Simulation summary

Calculations on CaFe4(AsO4)2(SO4)4 in #2 with r2SCAN+rVV10 yield an enthalpy of formation of -1.7 eV atom⁻¹. With DFT (r2SCAN), we obtain for the (0001) surface of Zr19Te20 in #194 a work function φ of 4.8 eV. With DFT (r2SCAN), we obtain for ZrMnGe in #139 a calculated density of 6.99 g cm⁻³, an energy above the convex hull of competing phases of 45 meV/atom, an E_coh of 4.93 eV atom⁻¹ and a total density of states (TDOS) at EF of 0.72 per eV per atom. Calculations on SiPSe in #5 with r2SCAN+rVV10 yield an enthalpy of formation of -0.3 eV atom⁻¹. Calculations on the (110) surface of BaCuSi in #12 with DFT (r2SCAN) yield a work function φ of 2.3 eV. With DFT (r2SCAN), we obtain for TaNbO5 in #11 a magnetic moment of 0.0 μB per atom. Calculations on MgGe2S2 in #164 with DFT (r2SCAN) yield a shear modulus G of 39 GPa and a Young's modulus (Y) of 98 GPa. Calculations on AgHgVO4 in Fdd2 with DFT (r2SCAN) yield a lowest energy change on exchanging the positions of two dissimilar atoms of 0.18 eV.